First-principles data

| compound | symmetry | case | functional | remark | result |
|---|---|---|---|---|---|
| (110)-oriented intermetallic PtNi4Cu4 surface | I4/mmm, #139 | 10.7-Å-thick slab | HSE06 | - | DOS near E_F (about ±0.2 eV) 0.500 states/eV per atom |
| Be2SeTe | I-42d, #122 | - | rSCAN | doubtful | m_e* 0.34 m_e |
| CoNi4 | I4/m | (001) surface, 5.2 Å film | r²SCAN | - | WF 4.8 eV |
| Ca2AlF8 | C2/m | - | PET-MAD-S 1.6 (machine-learned potential) | - | lowest q = 0 optical phonon frequency ν_opt (minus sign if imaginary) 102.4 1/cm |
| intermetallic MgTaRuCo | F-43m, #216 | neutral missing tantalum atom, 32-atom cell, μ_i = μ_i(pure element) | PBEsol | - | E_f 4.7 eV |
| rubidium lanthanum bismuth sulfide (Rb2LaBiS4) | P2/m, #10 | - | r²SCAN | - | cell length a 7.336 Å; unit-cell edge length b 4.244 Å; unit-cell edge length c 8.055 Å |
| Al2TeSe4 | I4/m, #87 | phosphorus-on-selenium substitution, on 1 of 16 sublattice sites | PBEsol | doubtful | substitutional energy 1.7 eV |
| ScGe2 | Fddd | - | HISS | - | DOS near E_F (about ±0.4 eV) 0.323 states/eV per atom |
| (001)-oriented orthorhombic CaPbO3 surface | - | 5.7-Å-thick slab | MACE-MPA-0 (machine-learned potential) | - | specific surface energy 0.8 J/m² |
| strontium calcium selenide (SrCa5Se6) | P-62m, #189 | - | PBEsol | - | E_form -1.9 eV/atom |
| (100)-oriented SrFeO2Cl surface | C2/m, #12 | 9.5-Å-thick slab | HSE12s | not the ground state | maximum local spin moment 4.164 μB |
| bismuth indium sulfide (Bi3InS6) | P21/m, #11 | (010) slab, 8.0-Å-thick slab | PBEsol | - | mean nearest-neighbour (NN) spacing 2.518 Å; film thickness (nucleus to nucleus) 7.162 Å; separation of the closest pair of atoms 2.409 Å |
| calcium iodide (CaI2) | R-3m, #166 | two-dimensional crystal, 4L | HSEsol | - | electron affinity χ 2.6 eV |
| ZrCuAl | P-6m2 | (11-20) surface, 6.3 Å film | PET-MAD-S 1.6 (machine-learned potential) | - | specific surface energy 1.9 J/m² |
| tungsten vanadium selenide (WV3Se8) | - | neutral missing vanadium atom (site 3 of 3) in a sheet, 36-atom cell, μ_i = μ_i(pure element) | HSE06 | doubtful: it includes the strain energy of another functional's geometry | E_f 6.0 eV |
| PtSSe | - | chlorine-on-selenium substitution in a sheet, on 1 of 12 sublattice sites | HSE06 | doubtful: a missing or small moment may come from starting with too little spin, or none | substitutional energy 1.2 eV |
| (010)-oriented intermetallic Y2Ni2Sn surface | Immm, #71 | 8.3-Å-thick slab | PBEsol | - | WF 4.0 eV |
| intermetallic Pt2Co3Cu3 | C222, #21 | - | EAM (force field) | - | bulk modulus B_0 177 GPa |
| NbNi4P2 | P42/mnm | - | MACE-MPA-0 (machine-learned potential) | - | E_form -0.6 eV/atom |
| lanthanum scandium lutetium sulfide (LaSc3Lu4S12) | Pm, #6 | - | r²SCAN | doubtful | m_e* 1.83 m_e |
| (11-20)-oriented intermetallic Sc4PdZnGa2 surface | R-3m, #166 | 4.7-Å-thick slab | r²SCAN | - | mean nearest-neighbour (NN) spacing 2.760 Å; film thickness (nucleus to nucleus) 2.740 Å; separation of the closest pair of atoms 2.608 Å |
| intermetallic Mn3FeNi12 | Cmmm, #65 | - | r2SCAN+rVV10 | - | DOS near E_F (about ±0.4 eV) 0.535 states/eV per atom; spin polarization ratio near the Fermi energy -31.70 %; maximum local spin moment 3.611 μB |
| Pb3TeO4I2 | C2, #5 | neutral missing oxygen atom, 30-atom cell, μ_i = μ_i(pure element) | SevenNet-0 (machine-learned potential) | - | E_f 2.9 eV |
| C11b Cr2Al | I4/mmm, #139 | - | HSE06 | - | DOS near E_F (about ±0.4 eV) 0.465 states/eV per atom |
| strontium scandium titanium oxide (SrSc2TiO6) | Pmn21, #31 | neutral missing oxygen atom (site 1 of 4), 40-atom cell, μ_i = μ_i(pure element) | r²SCAN | - | E_f 5.8 eV |
| zirconium niobium carbide (ZrNb2C3) | Immm, #71 | - | r²SCAN | - | cell length a 3.219 Å; unit-cell edge length b 4.553 Å; unit-cell edge length c 9.653 Å; crystallographic density D_x 7.349 g cm⁻³; mean nearest-neighbour (NN) spacing 2.260 Å; separation of the closest pair of atoms 2.254 Å |
| Sn3GeO8 | Cm, #8 | neutral germanium self-interstitial, 36-atom supercell | r2SCAN+D3(BJ) | doubtful: the moment doesn't fit the electron count, so bands are partly filled on this k-mesh | total spin magnetic moment of the cell 0.741 μB; maximum local spin moment 0.161 μB |
| rubidium manganese bromide (Rb3Mn2Br7) | I4/mmm, #139 | - | HISS | not the ground state | maximum local spin moment 4.702 μB |
| barium palladium sulfide (BaPd2S4) | P21/m, #11 | tellurium-on-sulfur substitution (next to 1 S), on 1 of 32 sublattice sites | HSE06 | - | calculated maximum bandgap in the neighbourhood of the Fermi energy 1.744 eV; calculated energy gap between occupied and unoccupied states 1.744 eV |
| Na2PtS2 | Immm | (010) surface, 16.5 Å film | LDA | - | calculated E_gap 0.0 eV |
| 1T-PtSe2 | P-3m1, #164 | neutral selenium on the platinum site, supercell size: 27 atoms, chemical potential limit: Pt-rich | MACE-MPA-0 (machine-learned potential) | doubtful: it includes the strain energy of another functional's geometry | E_f 2.5 eV |
| Bi2Sb4STe8 | P1 | As substituting for Bi (next to 2 S and 4 Te), 1 in 4 | PET-OMat-S+D3(BJ) (machine-learned potential) | - | substitutional energy 0.7 eV |